First-principles data

the gas-phase dissociative ionization e⁻ + CCl2I2 → CCl2I⁺ + I + 2 e⁻ was studied in CCSD(T)//ωB97X-D3(BJ), where its minimum energy thermochemically required for the reaction at 0 K equals 9.42 eV.
the polar dissociation of gaseous CF3CH2CHF2 under electron impact (positive ion: rearranged CHF2CH2⁺, negative ion: CF3⁻) (parent molecule: 1,1,1,3,3-pentafluoropropane) was studied in B2GP-PLYP-D3(BJ)//ωB97X-D3(BJ) (remark: not checked against measurements), where its minimum energy thermochemically required for the reaction at 0 K equals 10.06 eV.